CoSi₂ (cobalt disilicide) (#225), bound Ar–vacancy pair, with the vacancy on the Co site, by r²SCAN+rVV10 on rescaled r²SCAN geometries (remark: not checked against measurements) -> log10 of the vacancy concentration per host atom required to trap 50% of the Ar at 100 °C -21.5, log10 of the vacancy concentration per host atom required to trap 50% of the Ar at 400 °C -11.8, log10 of the vacancy concentration per host atom required to trap 50% of the Ar at 800 °C -7.2